Computed values

Calculations on AgCuZnGeS4 (space group I-4) with LDA yield a mh* (harmonic average over directions) of 0.210 mₑ.

With r²SCAN, we obtain for ordered In₀.₅Al₁.₅NAs (space group #8) (at the lattice parameters of GaAl₃N₂As₂) (remark: without LO-TO splitting) a highest phonon wavenumber at q = 0 (without LO–TO splitting) of 587 cm^-1.

Calculations on Sr₂RuHgO₆ (space group #12) (at the lattice parameters of Sr₂RuZnO₆) with HSE06 (remark: doubtful) yield a calculated band-gap energy of 0.3 eV.

With HSE06, we obtain for In4Bi (space group P-3m1) (+1.6% uniaxial strain along [1-100]) a N(E) within ~0.2 eV of EF of 0.378 states/eV per atom, an E_strain of 0.847 meV per atom and a uniaxial stress σ (positive in tension) of 0.648 GPa.

Calculations on CrB-type YGe (space group Cmcm) with MACE-MPA-0 (machine-learned potential) yield an atomic volume of 23 Å3/atom.

With PBEsol, we obtain for ScNi₄Cu (space group #216) a N(E) within ~0.2 eV of EF of 1.038 states/eV per atom, a Hill-averaged shear modulus GH of 86.35 GPa, a VRH Young's modulus of 223.0 GPa, a c11 of 274.8 GPa, a c12 of 129.8 GPa and a c44 of 97.01 GPa.

Calculations on Pt₆InSi (space group #123) with SevenNet-0 (machine-learned potential) yield a lowest zone-center optical phonon frequency (negative if imaginary) of -117.6 cm^-1.

With HSE06, we obtain for PdNiGe (space group #129) (ε_biax = -1.5% in the (110) plane) a lowest zone-center optical phonon frequency (negative if imaginary) of 103.8 cm^-1.

With PBEsol, we obtain for ordered Hf₀.₅Ti₁.₅SiC₃ (space group #156) (ε_biax = +1.5% in the (0001) plane) (remark: doubtful) an average electronic part of the relative permittivity of 16.24 and an orientationally averaged refractive index in the long-wavelength limit of 4.030.

Calculations on chalcopyrite zinc tin phosphide (space group #122) (ε_biax = +0.8% in the (100) plane) with DD-r2SCANH+SOC yield a calculated band-gap energy of 1.6 eV. In the lab, unstrained ZnSnP2 (I-42d) shows a band gap of 1.45 eV (298 K).

With TASK, we obtain for CaAl₂Te₄ (space group #125) (ε_biax = +0.5% in the (001) plane) a calculated band-gap energy of 2.7 eV.

With PBEsol, we obtain for rocksalt barium sulfide (space group #225) a frequency of the highest optical mode at Γ in the computed cell of 173.2 cm^-1.